Simulation summary

At the r2SCAN+U+rVV10 level, Cs$_{3}$CoBr$_{5}$ (I4/mcm) shows an electrons per atom (filled shells, Cs 5p) of 6.0, a band centre from the valence band top (filled shells, Cs 5p) of -6.69 eV, an electrons per atom (filled shells, Co 3d) of 7.3, a band centre from the valence band top (filled shells, Co 3d) of -3.21 eV, an electrons per atom (filled shells, Br 4p) of 5.7 and a band centre from the valence band top (filled shells, Br 4p) of -1.20 eV.
According to r²SCAN, Ca$_{3}$Be$_{2}$TiSi$_{2}$As$_{6}$O$_{20}$ (P$\bar{3}$c1) has a mean Bader charge (Ca) of 1.66 e, a mean Bader charge (Be) of 1.76 e, a mean Bader charge (Ti) of 2.37 e, a mean Bader charge (Si) of 3.33 e, a mean Bader charge (As) of 1.80 e and a mean Bader charge (O) of -1.42 e.
At the r2SCAN + SOC level, VRuGe (P$\bar{3}$m1) shows a magnetic anisotropy constant of -1.11 MJ/m³, a magnetic anisotropy energy of -0.28 meV per magnetic atom and a spin magnetisation of 0.15 T.
At the r2SCAN+rVV10 level, CsEuHgTe$_{3}$ (Cmcm) shows a states at the Fermi level per eV per atom of its element (Eu 5d) of 0.063, a states at the Fermi level per eV per atom of its element (Eu 4f) of 1.76, a states at the Fermi level per eV per atom of its element (Hg 5d) of 0.037, a states at the Fermi level per eV per atom of its element (Te 5s) of 0.003 and a states at the Fermi level per eV per atom of its element (Te 5p) of 0.51.
At the r²SCAN level, AuGeTe (Pca2$_{1}$) shows a calculated band gap with spin-orbit coupling of 0.00 eV.
According to r²SCAN, Ag2Au2Sb (P4/mbm) has a unscreened plasma energy of free electrons of 7.02 eV, a least unscreened plasma energy over polarisations of 6.67 eV, a lowest plasmon of 10.11 eV, a plasmonic quality −ε1/ε2 at 633 nm of 1.0, a sunlight absorbed by an opaque piece of 23 % and a daylight through a 10 nm film of 24 %.
According to r²SCAN, Na$_{3}$ScAl$_{2}$Se$_{6}$ (C2/m) has a mean Bader charge (Na) of 0.85 e, a mean Bader charge (Sc) of 1.83 e, a mean Bader charge (Al) of 2.23 e and a mean Bader charge (Se) of -1.47 e.
According to HSE06, NaInUCl$_{6}$ (P$\bar{3}$1c) has a calculated least direct gap of 2.81 eV.
At the r²SCAN level, EuPdIn$_{2}$ (Cmcm) shows a volume of 23.6 Å³ per atom.
According to r2SCAN+rVV10, Tl$_{5}$BiS$_{4}$ (C2/m) has a field gradient Vzz (Bi) of 2.05 ×10²¹ V/m², a field gradient's asymmetry (Bi) of 0.12, a quadrupole coupling size (Bi) of 20.9 MHz and a highest NQR line (Bi) of 3.48 MHz.
According to r2SCAN+rVV10 shifted to the HSE06 gap, Sr$_{12}$Bi$_{4}$PN$_{3}$ (Im$\bar{3}$m) has a direct absorption at 589 nm of 19 per μm and an efficiency of an ideal solar cell 0.5 μm thick by direct absorption of 24.6 %.
According to r²SCAN, Pd$_{2}$BiTe (P$\bar{6}$m2) has a shear modulus of 26.9 GPa, a Young's modulus of 74.1 GPa, a Poisson ratio of 0.38, a density of 10.3 g/cm³, a hydrostatic bulk modulus of 102 GPa and a universal anisotropy index of 0.37.
At the r²SCAN level, SrPbCdO$_{2}$Br$_{2}$ (Cm) shows a mean Bader basin volume (Sr) of 18.7 Å³, a mean Bader basin volume (Pb) of 25.1 Å³, a mean Bader basin volume (Cd) of 17.1 Å³, a mean Bader basin volume (O) of 15.2 Å³ and a mean Bader basin volume (Br) of 35.7 Å³.
According to r2SCAN + SOC, BaMg$_{2}$N$_{2}$ (I4/mmm) has a valence spin splitting of 0.00 meV, a valence spin splitting coefficient α of 0.00 eV Å, a conduction spin splitting of 0.00 meV and a conduction spin splitting coefficient α of 0.00 eV Å.
At the r²SCAN level, SnTaNbO$_{6}$ (Cm) shows a calculated least direct gap of 2.85 eV and a calculated band gap with spin-orbit coupling of 2.38 eV.
At the r2SCAN+U level, Zn2FeSbO6 (P21/m) shows an electrons per atom (filled shells, Sb 5p) of 1.1, a band centre from the valence band top (filled shells, Sb 5p) of -5.25 eV, an electrons per atom (filled shells, O 2p) of 5.2 and a band centre from the valence band top (filled shells, O 2p) of -2.84 eV.
At the r2SCAN+rVV10 level, NaTbSe$_{2}$ (R$\bar{3}$m) shows a mean Bader basin volume (Na) of 9.5 Å³, a mean Bader basin volume (Tb) of 16.8 Å³ and a mean Bader basin volume (Se) of 37.4 Å³.
According to r²SCAN, Sc$_{4}$PdSnO (Cmcm) has a plasma frequency of 1.29 eV, a rms Fermi velocity of 1.73 ×10⁵ m/s, a resistivity times mean free path of 56.8 ×10⁻¹⁶ Ω m², a lowest plasma frequency of 0.91 eV, a highest plasma frequency of 1.50 eV and a resistivity times mean free path along best axis of 43.0 ×10⁻¹⁶ Ω m².
At the r²SCAN level, Pa$_{2}$AsON (P3m1) shows an absorption of a small sphere in water (400 to 700 nm) of 11 μm²/μm³ and an absorption of a small sphere in water (700 to 1350 nm) of 7.6 μm²/μm³.
At the r²SCAN level, NaCuMgF$_{6}$ (P312) shows a formation energy of -2.72 eV per atom.
According to r2SCAN+U, Li$_{2}$CuCo(PO$_{4}$)$_{2}$ (P2$_{1}$/m) has an energy above hull of 11 meV/atom and a density of 3.84 g/cm³.
At the r2SCAN+rVV10 level, GeS (germanium monosulfide) (Amm2) shows a unscreened plasma energy of free electrons of 1.38 eV, a least unscreened plasma energy over polarisations of 1.27 eV, an interband onset of 1.49 eV, a sunlight absorbed by an opaque piece of 62 %, a daylight through a 10 nm film of 31 % and a width of hyperbolic range of 0.00 eV.
According to r²SCAN, Pd$_{3}$PtAl$_{3}$Ge (R3) has a mean Bader charge (Pd) of -1.25 e, a mean Bader charge (Pt) of -2.29 e, a mean Bader charge (Al) of 1.94 e and a mean Bader charge (Ge) of 0.23 e.
According to r²SCAN, Ca$_{3}$MgO$_{4}$ (P4/mmm) has a bulk over shear modulus of 1.41, a longitudinal sound speed of 8.40 km/s, a transverse sound speed of 5.07 km/s, a mean sound speed of 5.60 km/s, a Debye temperature of 713 K and a minimum lattice thermal conductivity of 1.9 W/(m K).